Calculated properties

Calculations on Li3 O4 Sb1 (I4/mmm) with GGA-PBEsol yield a crystallographic density D$_x$ of 4.668 g/cm3, an average nearest-neighbor distance ⟨d$_{NN}$⟩ of 2.015 Å, a unit-cell edge length a of 4.147 Å, a lattice parameter c of 8.546 Å and an average distance from the Sb site to its 6 nearest neighbors of 2.019 Å.
With PBEsol+U, we obtain for Mg5 O6 Zn1 (C2/m) (+3% shear strain between [001] and [010]) (remark: doubtful) a reciprocal of the direction-averaged inverse hole effective mass of 1.998 m_0.
With SCAN, we obtain for NiAs-type CrSb (no spin) a density of states N(E) averaged over approximately E$_F$ ± 0.4 eV of 1.171 states/eV per atom.
Calculations on Au1 Co1 Nb1 Y1 (Amm2) (at 12 GPa) with GGA-PBEsol yield an atomic volume of 16.9 Å3/atom.
Calculations on Co5 Fe3 (Pmm2) (+1.5% uniaxial strain along [001]) with LDA yield a total magnetic moment per atom of 2.04 μB/atom.
Calculations on In1 N2 Y1 (P2$_1$/m) (+1.5% biaxial strain in the (010) plane) with GGA-PBEsol yield an atomic volume of 13.8 Å3/atom.
Calculations on C1 Si4 (Cm) (-0.5% biaxial strain in the (0001) plane) with r²SCAN yield a unit-cell edge length a of 6.086 Å, a unit-cell parameter b of 3.511 Å, a lattice parameter c of 14.93 Å, a crystallographic density D$_x$ of 2.613 g/cm3, an average nearest-neighbor distance ⟨d$_{NN}$⟩ of 2.090 Å and a shortest C nearest-neighbour distance of 1.885 Å.
With RPBE, we obtain for Ta2O5 (Cmmm) (+3% uniaxial strain along [100]) (remark: without LO-TO splitting) an ω$_{max}$(Γ) of 818 cm-1.
Calculations on ordered Sn$_{0.1}$Si$_{0.4}$Ge$_{0.5}$ (I$\bar{4}$) (+1% uniaxial strain along [100]) with HSE06@PBE yield a calculated band gap of 1.02 eV.
With PW91, we obtain for ordered PbHf$_{0.5}$Ti$_{0.5}$O$_3$ (R3m) a reciprocal of the direction-averaged inverse hole effective mass of 0.584 m_0.
With r²SCAN, we obtain for Ga2 N5 Sc2 Y1 (Imm2) (-0.8% uniaxial strain along [001]) a unit-cell edge length a of 3.157 Å, a unit-cell parameter b of 4.602 Å, a lattice parameter c of 15.64 Å, a crystallographic density D$_x$ of 5.675 g/cm3, an average nearest-neighbor distance ⟨d$_{NN}$⟩ of 2.172 Å and a shortest Y nearest-neighbour distance of 2.286 Å.
With LDA, we obtain for Al2 F9 In1 (P4/mmm) an atomic volume of 13.7 Å3/atom.